Relaxed structures from a DFT study of Ni on Si's site at the Si core of the Frank partial of vacancy type in SiC (P63mc)

They can include metastable forms and reference structures, such as a clean host or a free molecule. Learned potentials proposed many of the starting structures, and made any amorphous part.

The defect in the dipole's cell (C360NiSi359, charge -3, net moment 1 μB), relaxed in r2SCAN:
720
Lattice="15.9459 -19.0004 0.0069 16.0182 19.0004 0.1043 0 0 12.3107" pbc="T T T"
Si 19.47 -8.438 0.046
C 14.193 -6.483 0.046
C 19.474 -6.554 0.064
Si 15.979 -5.929 0.061
Si 21.23 -5.872 0.07
C 16.024 -4.059 0.092
C 21.236 -4.018 0.086
C 10.706 -3.705 0.062
Si 17.79 -3.439 0.094
Si 12.545 -3.334 0.093
Si 22.977 -3.343 0.083
C 17.861 -1.568 0.122
C 23.08 -1.495 0.1
Si 16.128 -0.935 0.137
Si 21.337 -0.931 0.133
C 28.127 -0.404 0.12
C 8.987 2.865 0.116
C 14.295 3.411 0.147
C 19.511 3.413 0.12
Si 10.732 3.747 0.146
Si 21.285 3.953 0.11
Si 16.038 4.055 0.131
C 10.688 5.605 0.11
Si 7.115 5.746 0.065
C 16.012 5.929 0.109
Si 12.458 6.378 0.111
Si 17.778 6.565 0.099
C 7.127 7.653 0.064
C 12.468 8.255 0.093
C 17.769 8.459 0.083
Si 10.66 8.689 0.085
Si 15.994 9.078 0.086
C 10.662 10.567 0.068
C 12.686 -1.509 0.171
Si 10.977 -0.869 0.224
C 16.12 0.929 0.158
C 21.352 0.907 0.187
Si 19.588 1.541 0.155
Si 14.389 1.551 0.185
C 11.039 0.92 0.282
Si 9.219 1.024 0.392
Si 6.347 0.229 1.226
C 7.996 -3.317 1.407
Si 4.452 -2.308 1.425
C 4.492 -0.359 1.353
Si 0.78 0.316 1.447
C 16.781 -16.756 1.481
C 18.617 -14.202 1.524
C 13.238 -14.029 1.511
Si 15.028 -13.491 1.52
Si 20.402 -13.521 1.549
C 15.045 -11.565 1.546
C 9.728 -11.083 1.529
Si 13.287 -10.817 1.541
C 7.943 -8.385 1.503
Si 11.513 -8.144 1.54
C 6.164 -5.676 1.479
Si 7.968 -5.225 1.463
C 2.63 -2.905 1.457
C 25.314 0.414 1.503
Si 27.23 0.474 1.517
C 6.347 2.285 1.48
Si 2.654 2.873 1.476
C 20.401 -11.59 1.574
Si 18.605 -11 1.562
C 18.596 -9.099 1.579
C 13.267 -8.921 1.557
C 23.924 -8.749 1.602
Si 16.827 -8.457 1.575
Si 22.117 -8.308 1.595
C 16.84 -6.568 1.597
C 22.114 -6.446 1.607
C 11.518 -6.259 1.555
Si 18.607 -5.939 1.606
Si 13.337 -5.829 1.587
Si 23.867 -5.716 1.609
C 18.637 -4.068 1.628
C 13.393 -3.98 1.628
C 23.839 -3.911 1.614
Si 15.179 -3.416 1.635
Si 20.39 -3.408 1.63
Si 9.814 -3.01 1.604
Si 25.481 -2.959 1.601
C 29.123 -2.967 1.608
Si 24.209 -1.085 1.562
C 30.911 -0.314 1.577
C 27.383 2.53 1.586
Si 29.185 3.016 1.589
Si 8.034 3.307 1.629
Si 23.916 3.753 1.579
C 8.028 5.217 1.616
C 23.943 5.629 1.598
C 18.646 5.925 1.637
Si 25.758 6.014 1.619
Si 9.777 6.099 1.642
Si 15.128 6.536 1.645
Si 20.428 6.489 1.625
C 9.798 7.982 1.627
Si 7.982 8.376 1.605
C 15.123 8.422 1.628
C 20.42 8.38 1.614
Si 23.995 8.719 1.613
Si 13.329 8.947 1.628
Si 18.66 9.069 1.618
C 13.317 10.843 1.613
C 18.643 10.97 1.606
Si 11.508 11.314 1.604
Si 22.202 11.411 1.602
Si 16.858 11.631 1.607
C 11.492 13.227 1.594
C 16.843 13.55 1.595
Si 13.222 14.093 1.603
Si 18.636 14.171 1.584
Si 14.968 16.751 1.581
C 15.27 -1.553 1.675
C 20.463 -1.551 1.661
Si 13.546 -0.914 1.706
Si 18.722 -0.937 1.665
C 13.563 0.928 1.735
C 18.701 0.926 1.68
Si 16.968 1.56 1.686
C 11.678 3.322 1.696
C 22.113 3.343 1.657
C 16.901 3.437 1.669
Si 13.411 3.991 1.682
Si 18.657 4.045 1.657
C 13.372 5.841 1.652
C 9.947 -1.178 1.793
Si 11.826 1.508 1.794
Si 22.212 1.482 1.813
C 8.761 -0.068 2.041
C 7.281 -0.56 2.608
Si 7.177 -2.511 2.901
Si 3.56 0.302 2.928
C 14.05 -16.694 3.026
Si 15.867 -16.105 3.027
Si 8.847 -7.85 3.042
C 8.831 -5.947 3.02
Si 5.311 -4.95 3.011
C 5.346 -3.005 2.973
C 1.725 -0.328 2.974
Si 24.453 1.254 2.976
C 3.585 2.235 3.006
Si 5.398 2.906 3.029
C 15.916 -14.172 3.056
Si 17.708 -13.56 3.067
Si 12.382 -13.3 3.053
C 17.718 -11.638 3.095
C 12.386 -11.376 3.074
Si 15.94 -10.971 3.089
Si 21.263 -10.887 3.122
Si 10.636 -10.566 3.067
C 15.935 -9.072 3.108
C 21.25 -9.002 3.129
C 10.601 -8.669 3.074
Si 14.177 -8.363 3.101
Si 19.472 -8.436 3.124
Si 24.8 -8.039 3.145
C 19.477 -6.55 3.142
C 14.193 -6.483 3.124
C 24.801 -6.177 3.146
Si 15.979 -5.928 3.139
Si 21.235 -5.866 3.146
Si 10.659 -5.57 3.093
Si 26.52 -5.247 3.143
C 10.706 -3.704 3.139
Si 22.99 -3.312 3.144
C 26.487 -3.326 3.141
Si 28.169 -2.32 3.132
C 23.145 -1.425 3.131
C 28.095 -0.272 3.131
Si 29.962 0.344 3.115
C 24.722 3.087 3.116
Si 26.558 3.309 3.125
C 5.383 4.87 3.081
Si 7.115 5.746 3.143
Si 23.085 6.31 3.14
C 7.127 7.652 3.142
C 23.078 8.197 3.148
C 10.665 10.564 3.146
C 21.304 10.842 3.142
C 15.976 10.976 3.15
Si 19.539 11.581 3.142
C 14.151 13.483 3.143
C 19.529 13.503 3.126
Si 15.928 14.187 3.133
C 15.91 16.11 3.12
Si 17.725 16.749 3.1
C 16.024 -4.058 3.169
C 21.246 -4.005 3.162
Si 17.79 -3.437 3.171
Si 12.545 -3.334 3.171
C 17.86 -1.566 3.2
C 12.686 -1.508 3.248
Si 16.128 -0.933 3.214
Si 21.35 -0.907 3.195
C 16.123 0.931 3.231
Si 19.533 1.544 3.237
C 8.987 2.865 3.194
C 14.294 3.411 3.223
C 19.495 3.418 3.199
Si 10.732 3.747 3.224
Si 21.267 3.969 3.188
Si 16.037 4.054 3.206
C 26.606 5.254 3.152
C 10.689 5.605 3.188
C 21.281 5.841 3.167
C 16.012 5.928 3.185
Si 12.459 6.377 3.188
Si 17.777 6.565 3.175
C 12.469 8.253 3.171
C 17.77 8.458 3.16
Si 10.662 8.686 3.163
Si 21.325 8.945 3.151
Si 15.994 9.076 3.163
Si 14.175 11.554 3.151
Si 10.977 -0.868 3.301
C 21.232 0.912 3.281
Si 14.39 1.551 3.26
C 11.039 0.92 3.359
Si 9.219 1.024 3.47
Si 6.349 0.229 4.303
C 4.495 -0.358 4.431
Si 7.968 -5.225 4.541
C 7.996 -3.317 4.484
C 2.631 -2.905 4.534
Si 4.454 -2.308 4.503
Si 0.784 0.318 4.526
C 16.785 -16.755 4.562
C 18.618 -14.202 4.603
C 13.236 -14.034 4.591
Si 15.028 -13.492 4.599
Si 20.402 -13.521 4.627
C 15.043 -11.567 4.623
C 9.73 -11.094 4.6
Si 18.605 -10.999 4.64
Si 13.284 -10.822 4.617
C 13.266 -8.924 4.632
C 7.944 -8.386 4.579
Si 11.514 -8.142 4.617
C 11.518 -6.258 4.632
C 6.164 -5.676 4.556
C 25.296 0.456 4.557
Si 27.199 0.518 4.646
C 6.348 2.286 4.558
Si 2.657 2.873 4.555
C 20.401 -11.591 4.652
C 18.596 -9.099 4.657
C 23.924 -8.752 4.681
Si 16.828 -8.457 4.652
Si 22.118 -8.307 4.672
C 16.84 -6.567 4.675
C 22.115 -6.443 4.683
Si 18.608 -5.937 4.683
Si 13.337 -5.829 4.664
Si 23.866 -5.709 4.681
C 18.639 -4.066 4.705
C 13.393 -3.979 4.706
C 23.839 -3.896 4.682
Si 15.178 -3.416 4.712
Si 20.394 -3.405 4.704
Si 9.814 -3.01 4.682
Si 25.486 -2.955 4.681
C 29.113 -2.938 4.678
C 20.478 -1.55 4.728
Si 24.217 -1.073 4.651
Si 18.727 -0.936 4.738
C 30.904 -0.309 4.655
C 27.377 2.521 4.67
Si 29.187 3.017 4.674
Si 8.035 3.307 4.707
C 22.1 3.349 4.727
C 16.893 3.438 4.748
Si 23.892 3.775 4.661
Si 18.647 4.049 4.734
C 8.029 5.218 4.694
C 23.937 5.64 4.676
C 13.373 5.841 4.731
C 18.642 5.928 4.716
Si 25.759 5.995 4.689
Si 9.777 6.099 4.72
Si 15.129 6.535 4.723
Si 20.422 6.499 4.702
C 9.799 7.982 4.705
Si 7.982 8.374 4.683
C 15.124 8.421 4.706
C 20.417 8.387 4.692
Si 23.995 8.718 4.687
Si 13.33 8.944 4.707
Si 18.658 9.072 4.696
C 13.319 10.84 4.691
C 18.642 10.971 4.684
Si 11.51 11.309 4.685
Si 22.202 11.411 4.68
Si 16.858 11.631 4.685
C 11.495 13.22 4.678
C 16.844 13.55 4.673
Si 13.219 14.097 4.677
Si 18.637 14.171 4.662
Si 14.971 16.755 4.659
C 15.267 -1.552 4.751
Si 13.545 -0.913 4.783
C 13.564 0.929 4.812
C 18.675 0.925 4.77
Si 22.214 1.477 4.82
Si 16.953 1.561 4.772
C 11.678 3.322 4.774
Si 13.412 3.99 4.76
C 9.948 -1.178 4.87
Si 11.826 1.508 4.871
C 8.762 -0.068 5.119
C 7.282 -0.56 5.686
Si 7.177 -2.511 5.979
C 1.727 -0.327 6.049
Si 3.561 0.302 6.005
C 14.045 -16.693 6.107
Si 15.866 -16.105 6.108
C 15.914 -14.173 6.134
Si 17.707 -13.56 6.145
Si 12.38 -13.3 6.135
Si 10.636 -10.565 6.139
C 10.601 -8.668 6.148
Si 8.846 -7.85 6.119
C 8.831 -5.947 6.097
Si 5.311 -4.95 6.089
C 5.346 -3.005 6.051
Si 24.479 1.251 6.062
C 3.587 2.236 6.085
Si 5.399 2.906 6.107
C 17.717 -11.638 6.172
C 12.384 -11.376 6.153
Si 15.939 -10.971 6.167
Si 21.263 -10.887 6.199
C 15.934 -9.072 6.185
C 21.251 -9.001 6.206
Si 14.176 -8.364 6.177
Si 19.472 -8.437 6.201
Si 24.8 -8.039 6.22
C 19.477 -6.55 6.219
C 14.192 -6.484 6.2
C 24.801 -6.176 6.218
Si 15.978 -5.929 6.215
Si 21.235 -5.867 6.223
Si 10.659 -5.57 6.171
Si 26.52 -5.247 6.224
C 16.023 -4.059 6.246
C 21.246 -4.007 6.237
C 10.706 -3.704 6.217
Si 17.788 -3.438 6.247
Si 12.545 -3.333 6.249
Si 22.99 -3.315 6.219
C 26.486 -3.327 6.221
Si 28.162 -2.314 6.219
C 23.143 -1.427 6.206
C 28.063 -0.273 6.205
Si 29.955 0.345 6.205
C 24.712 3.094 6.192
Si 26.551 3.312 6.214
C 5.383 4.87 6.159
C 26.604 5.255 6.227
Si 7.116 5.746 6.221
C 21.275 5.85 6.24
Si 23.077 6.326 6.214
C 7.127 7.652 6.22
C 23.074 8.207 6.223
C 12.469 8.253 6.249
C 17.77 8.46 6.239
Si 10.662 8.687 6.242
Si 21.322 8.949 6.229
Si 15.994 9.077 6.242
C 10.665 10.565 6.227
C 21.303 10.844 6.221
C 15.974 10.978 6.228
Si 14.174 11.558 6.227
Si 19.538 11.583 6.22
C 14.148 13.491 6.217
C 19.529 13.503 6.204
Si 15.927 14.189 6.209
C 15.909 16.112 6.195
Si 17.725 16.75 6.177
C 17.855 -1.567 6.271
C 12.687 -1.508 6.326
Si 16.124 -0.933 6.289
Si 21.35 -0.909 6.266
C 16.114 0.931 6.315
C 21.256 0.913 6.339
Si 19.537 1.544 6.306
Si 14.385 1.551 6.341
C 8.987 2.865 6.272
C 14.293 3.411 6.303
C 19.489 3.419 6.273
Si 10.733 3.747 6.302
Si 21.254 3.98 6.253
Si 16.036 4.055 6.287
C 10.689 5.605 6.266
C 16.012 5.929 6.265
Si 12.46 6.377 6.267
Si 17.777 6.566 6.255
Si 10.977 -0.868 6.379
C 11.041 0.92 6.437
Si 9.22 1.024 6.548
Si 6.348 0.229 7.381
C 4.493 -0.358 7.509
C 16.785 -16.755 7.64
C 6.164 -5.675 7.634
Si 7.968 -5.225 7.619
C 7.997 -3.317 7.562
C 2.63 -2.905 7.612
Si 4.453 -2.307 7.58
Si 0.781 0.317 7.601
C 6.348 2.285 7.636
Si 2.656 2.873 7.633
C 18.618 -14.202 7.68
C 13.232 -14.031 7.67
Si 15.025 -13.492 7.679
Si 20.402 -13.521 7.705
C 15.042 -11.566 7.701
C 20.401 -11.59 7.73
C 9.727 -11.078 7.672
Si 18.605 -10.999 7.718
Si 13.284 -10.82 7.696
C 18.596 -9.099 7.734
C 13.265 -8.923 7.709
Si 16.827 -8.457 7.729
C 7.943 -8.384 7.658
Si 22.117 -8.307 7.749
Si 11.513 -8.144 7.694
C 11.517 -6.259 7.71
Si 13.337 -5.829 7.741
Si 24.202 -1.098 7.738
C 30.914 -0.308 7.73
C 25.287 0.437 7.676
C 27.369 2.527 7.748
Si 23.88 3.814 7.724
C 23.931 5.665 7.744
C 16.843 13.551 7.749
Si 18.636 14.172 7.739
Si 14.968 16.761 7.735
C 23.925 -8.748 7.76
C 16.839 -6.568 7.751
C 22.114 -6.445 7.76
Si 18.606 -5.94 7.76
Si 23.868 -5.716 7.755
C 18.634 -4.07 7.781
C 13.393 -3.979 7.783
C 23.841 -3.909 7.752
Si 15.179 -3.416 7.79
Si 20.386 -3.41 7.776
Si 9.814 -3.01 7.76
Si 25.485 -2.96 7.764
C 29.113 -2.938 7.754
C 15.27 -1.552 7.831
C 20.454 -1.556 7.787
Si 18.714 -0.937 7.808
Si 27.213 0.519 7.809
C 18.679 0.927 7.844
Si 16.955 1.561 7.849
Si 29.179 3.018 7.759
Si 8.035 3.307 7.785
C 16.896 3.439 7.828
C 22.087 3.372 7.79
Si 13.412 3.991 7.839
Si 18.651 4.048 7.815
C 8.029 5.218 7.772
C 13.372 5.841 7.809
C 18.644 5.927 7.796
Si 25.754 6.019 7.761
Si 9.777 6.099 7.798
Si 15.129 6.537 7.802
Si 20.425 6.495 7.785
C 9.798 7.982 7.782
Si 7.982 8.377 7.762
C 15.123 8.422 7.785
C 20.42 8.384 7.773
Si 23.993 8.721 7.765
Si 13.329 8.948 7.784
Si 18.659 9.071 7.776
C 13.316 10.845 7.769
C 18.642 10.971 7.762
Si 11.508 11.317 7.767
Si 22.201 11.412 7.758
Si 16.858 11.632 7.763
C 11.49 13.232 7.762
Si 13.217 14.108 7.755
C 9.947 -1.178 7.948
Si 13.546 -0.913 7.862
C 13.564 0.928 7.893
Si 22.172 1.512 7.882
C 11.678 3.322 7.852
Si 11.826 1.508 7.951
C 8.762 -0.068 8.196
C 7.281 -0.56 8.764
Si 24.343 1.341 8.997
C 5.345 -3.004 9.129
Si 7.177 -2.511 9.056
C 1.723 -0.327 9.128
Si 3.557 0.302 9.084
C 14.042 -16.693 9.18
Si 15.856 -16.107 9.185
C 15.914 -14.171 9.212
Si 17.706 -13.56 9.222
Si 12.375 -13.294 9.213
C 17.718 -11.638 9.249
C 12.386 -11.369 9.231
Si 15.941 -10.969 9.244
Si 10.635 -10.566 9.218
C 10.6 -8.668 9.227
Si 8.846 -7.85 9.197
C 8.831 -5.947 9.175
Si 10.659 -5.57 9.248
Si 5.31 -4.949 9.167
C 23.065 -1.496 9.235
C 3.585 2.236 9.162
Si 5.398 2.906 9.185
C 24.701 3.13 9.236
C 5.383 4.87 9.236
Si 21.263 -10.885 9.278
C 15.934 -9.071 9.261
C 21.251 -8.998 9.285
Si 14.176 -8.362 9.254
Si 19.47 -8.439 9.279
Si 24.799 -8.03 9.302
C 19.473 -6.555 9.297
C 14.193 -6.483 9.277
C 24.799 -6.163 9.3
Si 15.979 -5.929 9.293
Si 21.229 -5.873 9.3
Si 26.516 -5.222 9.31
C 16.024 -4.059 9.324
C 21.232 -4.019 9.312
C 10.706 -3.705 9.295
Si 17.79 -3.438 9.326
Si 12.545 -3.334 9.326
Si 22.971 -3.344 9.28
C 26.481 -3.286 9.31
Si 28.175 -2.258 9.302
Si 21.312 -0.928 9.321
C 28.129 -0.289 9.27
Si 29.921 0.34 9.283
C 8.987 2.865 9.349
Si 26.543 3.354 9.276
Si 21.273 3.967 9.343
C 26.59 5.295 9.287
C 10.688 5.605 9.344
Si 7.115 5.746 9.298
C 21.283 5.838 9.328
C 16.012 5.929 9.343
Si 23.085 6.316 9.303
Si 12.459 6.378 9.344
Si 17.778 6.565 9.334
C 7.127 7.653 9.297
C 23.079 8.201 9.306
C 12.468 8.255 9.326
C 17.769 8.459 9.318
Si 10.66 8.689 9.319
Si 21.325 8.947 9.309
Si 15.993 9.078 9.32
C 10.662 10.568 9.304
C 21.304 10.843 9.299
C 15.974 10.979 9.305
Si 14.174 11.561 9.304
Si 19.539 11.582 9.298
C 14.149 13.493 9.293
C 19.529 13.503 9.281
Si 15.926 14.191 9.286
C 15.908 16.112 9.272
Si 17.722 16.75 9.254
C 17.862 -1.566 9.353
C 12.687 -1.508 9.404
Si 16.129 -0.934 9.37
C 16.123 0.931 9.396
C 21.247 0.905 9.402
Si 19.535 1.542 9.384
Si 14.39 1.551 9.421
C 14.295 3.411 9.381
C 19.5 3.417 9.356
Si 10.732 3.747 9.38
Si 16.038 4.055 9.366
Si 10.977 -0.868 9.457
C 11.039 0.92 9.515
Si 9.219 1.024 9.625
Si 6.347 0.229 10.459
C 7.996 -3.317 10.64
C 4.492 -0.359 10.586
C 16.781 -16.757 10.715
C 13.24 -14.014 10.748
C 7.943 -8.384 10.736
C 6.164 -5.675 10.712
Si 7.968 -5.225 10.696
C 2.629 -2.905 10.689
Si 4.452 -2.307 10.658
Si 0.773 0.316 10.679
C 6.347 2.285 10.714
Si 2.652 2.872 10.71
C 18.617 -14.202 10.757
Si 15.027 -13.486 10.754
Si 20.401 -13.521 10.782
C 15.047 -11.561 10.778
C 20.401 -11.591 10.807
C 9.728 -11.082 10.755
Si 18.604 -11 10.795
Si 13.288 -10.815 10.772
C 18.595 -9.1 10.812
C 13.266 -8.919 10.787
C 23.924 -8.748 10.836
Si 16.826 -8.458 10.807
Si 22.121 -8.3 10.828
Si 11.512 -8.144 10.772
C 16.839 -6.568 10.83
C 22.12 -6.432 10.838
C 11.517 -6.259 10.788
Si 18.606 -5.94 10.838
Si 13.337 -5.83 10.819
Si 23.875 -5.681 10.837
C 23.849 -3.855 10.836
Si 9.814 -3.01 10.837
C 29.117 -2.942 10.832
Si 25.485 -2.843 10.838
Si 23.953 -1.061 10.813
C 30.907 -0.315 10.805
C 23.981 0.755 10.75
C 27.332 2.708 10.792
Si 29.152 3.017 10.815
Si 23.922 3.763 10.831
C 8.028 5.218 10.849
C 23.94 5.632 10.837
Si 25.759 6.014 10.844
Si 7.982 8.377 10.838
Si 23.995 8.72 10.846
C 13.317 10.844 10.845
C 18.643 10.971 10.84
Si 11.508 11.317 10.84
Si 22.202 11.412 10.836
Si 16.858 11.632 10.84
C 11.494 13.228 10.833
C 16.843 13.551 10.827
Si 13.218 14.109 10.83
Si 18.636 14.172 10.817
Si 14.966 16.756 10.812
C 18.637 -4.069 10.86
C 13.393 -3.98 10.861
Si 15.179 -3.417 10.868
Si 20.391 -3.412 10.86
C 15.27 -1.553 10.908
C 20.471 -1.552 10.884
Si 13.547 -0.914 10.94
Si 18.724 -0.94 10.895
C 18.701 0.924 10.933
Si 22.196 1.443 10.926
Si 16.967 1.559 10.933
Si 8.034 3.307 10.863
C 11.678 3.322 10.929
C 22.132 3.308 10.877
C 16.901 3.437 10.906
Si 13.412 3.991 10.916
Si 18.656 4.046 10.894
C 13.372 5.842 10.886
C 18.646 5.925 10.874
Si 9.776 6.1 10.875
Si 15.128 6.537 10.879
Si 20.428 6.493 10.864
C 9.797 7.982 10.86
C 15.122 8.422 10.862
C 20.42 8.382 10.851
Si 13.329 8.948 10.862
Si 18.66 9.07 10.853
C 9.947 -1.178 11.026
Ni 27.233 0.71 10.997
C 13.563 0.928 10.97
Si 11.826 1.508 11.028
C 8.761 -0.069 11.274
C 7.281 -0.56 11.841
Si 7.176 -2.511 12.134
Si 25.198 1.25 12.098
Si 5.31 -4.95 12.244
C 5.345 -3.005 12.206
C 1.722 -0.328 12.205
Si 3.557 0.302 12.161
C 3.585 2.235 12.239
C 14.03 -16.704 12.251
Si 15.85 -16.112 12.256
C 15.913 -14.174 12.288
Si 17.705 -13.562 12.3
Si 12.391 -13.28 12.287
C 17.717 -11.639 12.328
C 12.392 -11.36 12.309
Si 15.941 -10.969 12.322
Si 10.636 -10.567 12.3
C 15.934 -9.071 12.341
C 10.6 -8.669 12.306
Si 14.176 -8.363 12.333
Si 8.846 -7.85 12.275
C 8.831 -5.947 12.253
Si 10.659 -5.57 12.326
Si 29.922 0.313 12.34
Si 5.397 2.906 12.262
C 5.382 4.87 12.314
Si 17.722 16.749 12.332
Si 21.263 -10.886 12.354
C 21.251 -8.998 12.36
Si 24.798 -8.031 12.374
C 24.798 -6.165 12.374
Si 26.513 -5.229 12.37
C 26.477 -3.304 12.366
Si 28.176 -2.307 12.383
C 24.756 3.075 12.357
Si 26.585 3.399 12.354
C 26.61 5.316 12.398
C 21.289 5.829 12.397
Si 23.09 6.311 12.38
C 23.079 8.198 12.383
Si 21.327 8.946 12.386
C 21.304 10.842 12.376
C 15.975 10.978 12.382
Si 14.174 11.559 12.381
Si 19.539 11.582 12.375
C 14.149 13.49 12.37
C 19.529 13.503 12.359
Si 15.926 14.189 12.364
C 15.909 16.11 12.351
